Zr4O5N2 [I4cm] | r²SCAN | net spin moment: 0.00 μB/atom
Sr2ZnSi2O7 [P-421m] | r²SCAN | ΔE_f: -3.02 eV atom⁻¹
tetragonal BeZnSn2As4 [I-4, no. 82] | HSEsol | theoretical smallest direct gap: 1.21 eV | theoretical band gap including spin-orbit coupling: 1.09 eV | density ρ: 5.49 g/cm^3 | formation energy with respect to competing phases: 6 meV/atom
trigonal PdTe5 [P-3m1, no. 164] | r²SCAN | surface energy weighted by Wulff facet area fractions: 0.15 J/m2 | relative area of the most exposed facet family in the Wulff construction: 49 % | ECS flatness: 1.356 | elongation of the equilibrium crystal shape: 1 | sphericity of the Wulff shape: 0.89 | formation energy of a 5 nm nanoparticle: -0.063 eV atom⁻¹
Ho3AlC3 [Pnma], (102) surface | r2SCAN+D4 (remark: perhaps lowered by a distortion) | surface energy: 1.78 J/m2
orthorhombic YNiGa [Pnma, no. 62] | r2SCAN+rVV10 | net spin moment: 0.00 μB/atom
PbMg24Ni7O32 [Pm-3m] | r2SCAN+U | density ρ: 4.64 g/cm^3 | formation energy with respect to competing phases: 60 meV/atom
tetragonal Dy5Au2Sb [I4/mcm, no. 140] | r²SCAN (remark: 4f levels left out) | theoretical band-gap energy: 0.00 eV
ZrSnS3 [Pnma] | r2SCAN+rVV10 | shear elastic modulus: 20 GPa | Young's modulus: 51 GPa
orthorhombic Zn2TaN3 [Cmc2_1, no. 36] | r2SCAN+rVV10 | compression modulus: 161 GPa
rhombohedral Sc3AlO6 [R-3, no. 148] | an optimally tuned hybrid (PBE-based) | min. direct gap minus E_g (optimally tuned hybrid DFT): 0.04 eV | tuned short-range Hartree–Fock exchange fraction: 28.4 % | Wannier spread Ω of the orbital used for tuning: 1.03 Å²
trigonal Au3Bi5Sb [P31m, no. 157] | r²SCAN | mean energy for a set of vacant lattice sites: 0.80 eV
tetragonal Ti3BiTe [P4/nmm, no. 129] | r²SCAN | ΔE_f: -0.38 eV atom⁻¹
monoclinic KTlO [C2/m, no. 12] | r2SCAN+rVV10 | density ρ: 6.32 g/cm^3 | formation energy with respect to competing phases: -95 meV/atom | atomization energy per atom: 3.17 eV atom⁻¹
tetragonal La16NiSi11 [P-4, no. 81] | r²SCAN | theoretical band-gap energy: 0.00 eV
anti-CdI2-type Ti2O | r2SCAN+D4 | net spin moment: 0.00 μB/atom